vdW-DF2 gives NbRh8 (space group I4/mmm) (remark: doubtful: it includes the strain energy of another functional's geometry) a formation energy of -0.09 eV per atom.